crystal	space group	system	functional	result
V2Mn3O8	P4332	-	DFT-HSE06	calculated band gap 3.39 eV
Ti2LiN3	Fddd	(103) facet	DFT-r2SCAN	surface energy σ 1.16 J/m^2